First-principles data

| Crystal | Symmetry | Case | Method | Remark | Result |
|---|---|---|---|---|---|
| HfIr<sub>2</sub>Sc | P4<sub>2</sub>/mmc | under uniaxial strain of +2.4% in the [100] direction | r2SCAN | doubtful | E(ε) − E(0) -7.615 meV atom⁻¹ |
| Fe<sub>2</sub>NiPd<sub>3</sub>Pt<sub>2</sub> | Amm2 | under uniaxial strain of -4.5% in the [010] direction | r2SCAN | doubtful | E(ε) − E(0) 27.26 meV atom⁻¹ |
| GeSi<sub>5</sub> | P2/c | biaxially strained by +3% in the (001) plane | MACE-MPA-0 (machine-learned potential) | - | E(ε) − E(0) 14.32 meV atom⁻¹; mean in-plane stress (negative in compression) 3.651 GPa |
| AgCd | Pm-3m | biaxially strained by +1.5% in the (001) plane | WC | doubtful | E(ε) − E(0) 0.897 meV atom⁻¹ |
| ruthenium tetroxide | C2/c | under biaxial strain of -3% in the (100) plane, other dimensions fixed | rev-vdW-DF2 | - | E(ε) − E(0) 4.203 meV atom⁻¹; mean in-plane stress (negative in compression) -1.149 GPa |
| Sb4S3 | R-3m | +2% biaxial strain in the (0001) plane | LDA | - | E(ε) − E(0) 5.965 meV atom⁻¹; mean in-plane stress (negative in compression) 1.889 GPa |
| Cd<sub>6</sub>S<sub>2</sub>SeTe<sub>3</sub> | Cm | biaxially strained by -2% in the (001) plane | PET-OMAD-S+D3(BJ) (machine-learned potential) | - | E(ε) − E(0) 3.714 meV atom⁻¹; mean in-plane stress (negative in compression) -1.036 GPa |
| AlCuSSe | I2<sub>1</sub>2<sub>1</sub>2<sub>1</sub> | biaxially strained by +3% in the (010) plane | PBEsol | doubtful: it relaxed to a cell whose proportions differ from the given one's by over 8% | E(ε) − E(0) 9.511 meV atom⁻¹; mean in-plane stress (negative in compression) 2.563 GPa |
| phenacite-type germanium nitride | - | [1-100], [11-20] shear strain component = +1.2% | PBEsol | - | E(ε) − E(0) 0.379 meV atom⁻¹; shear stress 0.817 GPa |
| CuGaSTe | Cc | biaxially strained by -1% in the (001) plane | r2SCAN | - | E(ε) − E(0) 1.250 meV atom⁻¹; mean in-plane stress (negative in compression) -0.857 GPa |
| C14H18Au2Cl4N2 | C2/m | +1.5% biaxial strain in the (001) plane, other dimensions held | r2SCAN+D3(BJ) | - | E(ε) − E(0) 0.483 meV atom⁻¹; mean in-plane stress (negative in compression) 0.446 GPa |
| CoCu<sub>8</sub>Ti<sub>7</sub> | Pmm2 | under uniaxial strain of +3% in the [001] direction | EAM (force field) | - | E(ε) − E(0) 1.135 meV atom⁻¹; uniaxial tensile stress (negative in compression) 0.804 GPa |
| Pd<sub>8</sub>Sn<sub>3</sub> | C2/m | uniaxial [100] strain of +4.5%, laterally clamped | HSE06 | - | E(ε) − E(0) 19.22 meV atom⁻¹; uniaxial tensile stress (negative in compression) 7.804 GPa |
| Al<sub>5</sub>MgSc<sub>4</sub> | P4/mmm | under biaxial strain of +3% in the (001) plane, other dimensions fixed | PET-MAD-S 1.6 (machine-learned potential) | - | E(ε) − E(0) 16.12 meV atom⁻¹; mean in-plane stress (negative in compression) 4.113 GPa |
| Ag<sub>4</sub>Sn | C2/m | biaxially strained by +1.2% in the (100) plane | r2SCAN | - | E(ε) − E(0) 1.141 meV atom⁻¹; mean in-plane stress (negative in compression) 0.846 GPa |
| AgCu<sub>2</sub>O<sub>10</sub>S<sub>2</sub> | C2/m | uniaxial [010] strain of -3%, laterally clamped | PBEsol | - | E(ε) − E(0) 3.054 meV atom⁻¹; uniaxial tensile stress (negative in compression) -2.107 GPa |
| AuF<sub>6</sub>Rb | R-3 | biaxially strained by +0.5% in the (0001) plane | SevenNet-0 (machine-learned potential) | - | E(ε) − E(0) 0.081 meV atom⁻¹; mean in-plane stress (negative in compression) 0.149 GPa |
| Ge3Si | P21/m | -1% biaxial strain in the (001) plane | Tersoff (force field) | - | E(ε) − E(0) 2.587 meV atom⁻¹; mean in-plane stress (negative in compression) -1.893 GPa |
| Sr2Zn4Ga3Sn | P-4m2 | +1.2% biaxial strain in the (110) plane | PET-OMat-S (machine-learned potential) | - | E(ε) − E(0) 1.673 meV atom⁻¹; mean in-plane stress (negative in compression) 1.008 GPa |
| Al<sub>7</sub>Co<sub>2</sub>Nb<sub>2</sub>Ta | Cm | under uniaxial strain of -1.5% in the [010] direction | PET-OMat-S (machine-learned potential) | - | E(ε) − E(0) 3.024 meV atom⁻¹; uniaxial tensile stress (negative in compression) -4.359 GPa |
| N<sub>5</sub>Zr<sub>4</sub> | I4/m | biaxially strained by +0.8% in the (001) plane | PET-OMAD-S (machine-learned potential) | - | E(ε) − E(0) 1.414 meV atom⁻¹; mean in-plane stress (negative in compression) 2.116 GPa |
| AgCuHgGeTe4 | I-4 | +0.8% uniaxial strain along [110] | PET-OMAD-S (machine-learned potential) | - | E(ε) − E(0) 0.227 meV atom⁻¹; uniaxial tensile stress (negative in compression) 0.326 GPa |
| O<sub>6</sub>Sc<sub>2</sub>Sr<sub>3</sub> | I4/mmm | [100], [001] shear strain component = +2.25% | PET-OMAD-S (machine-learned potential) | - | E(ε) − E(0) 0.959 meV atom⁻¹; shear stress 0.976 GPa |
| MoNb<sub>2</sub>O<sub>8</sub> | Cmm2 | under uniaxial strain of -2.4% in the [010] direction | r2SCAN | - | E(ε) − E(0) 7.760 meV atom⁻¹; uniaxial tensile stress (negative in compression) -7.130 GPa |